Calculated properties

DD-RSH-CAM gives a C monovacancy in LiB13C2 in Imma, No. 74 a charge-state transition level (-/2-) referenced to the VBM of 1.98 eV and a charge-state transition level (-/2-) under the CBM of 1.64 eV.